Calculated properties

* ZrAu4In (Cmmm): DFT (r2SCAN) quadrupole coupling size (In) 42.1 MHz, highest NQR line (In) 6.54 MHz